Simulation summary

* Ba4Sn3O10 (I4/mmm), (100) surface, ending in Ba4Sn3O10 over Ba4Sn3O10, from the bulk band edges: HSE06 hybrid DFT ionization energy 5.6 eV
* LaPO4 (P21/c, monoclinic), (010) surface plane, O-terminated, with O and LaPO beneath, from the bulk band edges: HSE06 hybrid DFT ionization energy 8.1 eV
* MnP2O7 (P21/c, monoclinic), (010) surface plane, O-terminated, with O beneath, from the bulk band edges: r2SCAN+U ionization energy 8.9 eV
* BaNi3V2O8(OH)2 (R-3m), (01-15) surface, ending in half a plane of Ni over 2 O and OH, from the bulk band edges: r2SCAN+U ionization energy 5.9 eV
* monoclinic GaAlO3, (20-1) surface plane, Ga-terminated, with O beneath, from the bulk band edges: HSE06 hybrid DFT ionization energy 9.0 eV
* aragonite-type NdBO3, (001) surface plane, O-terminated, with Nd beneath, from the bulk band edges: r2SCAN meta-GGA (remark: 4f levels left out) ionization energy 5.3 eV
* Cs3AlO3 (P21/c, monoclinic), (010) surface plane, Cs-terminated, with Cs and O beneath, from the bulk band edges: HSE06 hybrid DFT ionization energy 3.0 eV
* Li2O (Fm-3m, cubic), (110) surface plane, terminated by half a layer of Li2O, with Li2O beneath, from the bulk band edges: r2SCAN meta-GGA ionization energy 5.0 eV
* AgMg2AlTe4 (I-42m, tetragonal), (110) surface plane, AgAlTe2-terminated, with Te beneath, from the bulk band edges: HSE06 hybrid DFT ionization energy 6.0 eV
* Cu2InGaO4 (P-3m1), (10-10) surface, ending in CuO2 over InGa, from the bulk band edges: r2SCAN meta-GGA ionization energy 5.1 eV
* ilmenite MgTiO3, (10-14) surface plane, O-terminated, with 2 O beneath, from the bulk band edges: HSE06 hybrid DFT ionization energy 8.4 eV
* holmium orthoferrite (HoFeO3), (001) surface plane, O-terminated, with 2 O and Ho beneath, from the bulk band edges: HSE06 hybrid DFT (remark: 4f levels left out) ionization energy 6.1 eV